DFT results

compound, symmetry, theory, remark, hole self-trapping energy [eV]
YInSe3, R3m, r²SCAN+rVV10, no self-trapped carrier was found, 0.00
Ga2SeS5, P1, r²SCAN+rVV10, no self-trapped carrier was found, 0.00